Simulation summary

An O atom (bonded to 2 Ga and 2 Zn at 1.87 to 2.36 Å) in amorphous InGaZnO4 (defect-free, quenched sample 5) was studied in r²SCAN (remark: such values missed their lab check; a learned potential made the glass), where its ¹⁷O quadrupole coupling C_Q (eQV_zz/h) equals -3.52 MHz and its quadrupolar asymmetry equals 0.67.